{"compound": "α-cristobalite SiO2 cut along the (101) plane and hydroxylated to 4.9 Q³ Si–OH groups per nm²", "system": "etch step (*CH2)SiF(CH3)2 + HF(g) + H2O(g) → *CH3 + H2O(g) + SiF2(CH3)2(g) (HF breaking the last Si-C back bond, with H2O as the proton's relay), periodic slab with a lateral area of 1.63 nm²", "method": "r2SCAN+rVV10", "product C-H bond length (new bond) [Å]": 1.09}